{"formula": "Ni5AlSi", "sg": "P4/mmm", "case": "(001) surface", "xc": "DFT-r2SCAN", "surface energy σ [J m-2]": 2.33}
{"formula": "InOs3Sc4", "sg": "No. 65", "case": "(1 3 0) facet", "xc": "DFT-r2SCAN", "work function [eV]": 3.95}